Formula	System	Functional	Remark	Result
O vacancy near the interface of SiO$_2$-on-Si(001) (structure model 3)	0.4 Å deep in the a-SiO$_2$ layer measured from interface 1, bonded to 2 Si	hybrid DFT (HSE06)	one site in one model; this method missed its lab check	isotropic 29Si hyperfine parameter at the most spin-polarized atom in charge state +1 -407.3 MHz
bixbyite In$_2$O$_3$	hydrogen-nitrogen pair (H$_\text{i}$–N$_\text{O}$), spin-polarized, total moment 1 μB at charge state +1 and 0 μB at charge state 0, not the lowest-energy structure but a metastable one at charge state +1	DFT (r2SCAN)	one charge is never the lowest (negative U); from an extrapolated curve; such barriers missed their lab check, and real ones can be far lower	Marcus electron-capture barrier, q = +1 0.25 eV